At the PBEsol level, diffusion of the pair of substitutional Ti and a vacancy on Si sites along the (114)[1-10] symmetric tilt grain boundary in C11b WSi2 (remark: not checked against measurements) shows a defect segregation energy, E_seg, from the WSi2 bulk to the boundary (negative for attraction) of -2.83 eV.